| Formula | Symmetry | System | Theory | Remark | Result |
|---|---|---|---|---|---|
| La,Ga-codoped polar orthorhombic (Pca2_1) ZrO2 with La on 3.12% and Ga on 3.12% of the cation sites and compensating vacancies on 1.56% of the O sites | - | zero pressure, single Zr30LaGaO63 SQS realization, uniform (no nucleation or domain walls) switching via Pbcm with through-plane O displacement past the cations | DFT-LDA | the same calculation in r2SCAN+rVV10 missed its lab check; real films switch at far lower fields | intrinsic coercive field from max. dE/dP along the path, forward switching 14.2 MV/cm; intrinsic coercive field from the maximum slope of the switching path, backward 14.2 MV/cm |
| BP | F-43m | Frank partial of vacancy type, Burgers vector 1/3⟨111⟩, line along ⟨110⟩, fault plane (111), core structure: 5/7 ring, with every atom fourfold, dipole array with cores 13 Å apart | r²SCAN | not checked against measurements; the cell has little or no gap, so it may not be converged | smallest B-P bond distance at the B core 1.85 Å; length of the most extended boron–phosphorus bond at the boron core 2.19 Å; shortest B-B bond length at the B core 1.83 Å; maximum B–B bond length at the B core 1.90 Å |
| single Ti adatom on the Ti(0001) surface | - | - | GGA-PBEsol | the same calculation in r2SCAN+rVV10 missed its lab check on metal adatoms; the program warned about an electronic state | atomic adsorption energy with respect to the isolated atom (negative means binding) -5.085 eV |
| bare Cu(111) slab | - | reaction Cu(hfac)2 → Cu(hfac)* + hfac* (Cu(hfac)2 = bis(hexafluoroacetylacetonato)copper), slab cell with a surface area of 1.48 nm² | r2SCAN+rVV10 | not checked against measurements | ΔEr for forming the adsorbed products from the non-interacting reactants, with the surface annealed -2.20 eV |
| gaseous HfOBr2 | - | name: dibromooxohafnium | ωB97M-V without VV10//ωB97X-D3(BJ) | not checked against measurements | mean static electronic polarisability 12.3 Å3 |
| vacuum-separated ZrO2 (111) slab containing 3 cation layers and constructed from the monoclinic structure (space group P21/c) | - | no adsorbates | r2SCAN+rVV10 | not checked against measurements | surface stress f along the 7.33 Å cell axis (f > 0 for tension) 4.41 N/m; surface stress perpendicular to the 7.33 Å cell edge (tensile positive) 2.01 N/m; absolute in-plane shear surface stress parallel to the 7.33 Å cell edge 1.24 N/m |
| Y3Pd2Si3 | Cmcm | structure optimized with r2SCAN, axes chosen so that c > b > a | r2SCAN + spin-orbit coupling + Boltzmann transport with a constant mean free path | the same calculation in r2SCAN missed its lab check; so anisotropic that a polycrystal's value can lie far from the mean | low-field ordinary Hall constant at 295 K for a field applied along the a direction (positive if hole-like) -3.99 ×10⁻¹⁰ m³/C; low-field Hall coefficient R0 for H ∥ b at T = 295 K 7.13 ×10⁻¹⁰ m³/C; low-field ordinary RH (295 K, H ∥ c) 8.49 ×10⁻¹⁰ m³/C; orientationally averaged weak-field ordinary Hall coefficient at 295 K 3.88 ×10⁻¹⁰ m³/C |
| the gas-phase reaction Mg(dmap)2 + H2O → Mg(OH)(dmap) + Hdmap | - | dmap: 1-dimethylamino-2-propoxo | CCSD(T)//PBE0-D3(BJ) | not checked against measurements; the saddle lies below the separated products; the reactants first form a complex; the barrier from the reactants' complex may be much higher | one-step enthalpic barrier at 298 K, measured from the isolated reactants -70.4 kJ mol⁻¹ |
| F/Si(100)-(2×1) (1 ML, one F per dimer atom) | - | surface Si atom (bonded to F and 3 Si, and to N of the adsorbate; 1.3 Å below the adsorbate-free surface's top heavy atom) beside intact adsorbed HNMe2, adsorbed at an areal density of 0.85/nm² | PBEsol ΔSCF on r2SCAN+rVV10 geometries | - | silicon 2p3/2 ionisation energy referred to the adsorbate-free surface's vacuum level after calibration against a single measured line 106.84 eV; Si 2p3/2 relative binding energy (substrate line set to zero) 1.21 eV |
| wurtzite AlN | P63mc | interstitial Pd, in the lowest form on its migration path | GGA-PBEsol | not checked against measurements | relaxation volume of the defect with charge 0 16.9 Å3 |
| gas-phase formation of the bare In⁺ ion via e⁻ + In(AsH3) → In⁺ + AsH3 + 2e⁻ | - | - | ωB97M-V//ωB97X-D3(BJ) | not checked against measurements | minimum energy thermochemically required for the reaction at 0 K 5.73 eV |
| gas-phase dissociative electron attachment e⁻ + EtCpH → C7H9 (SMILES C[CH]C1=CC=CC1) + H⁻ | - | parent molecule: 1-ethylcyclopentadiene | r2SCAN-D4//ωB97X-D3(BJ) | not checked against measurements | minimum energy thermochemically required for the reaction at 0 K 2.34 eV |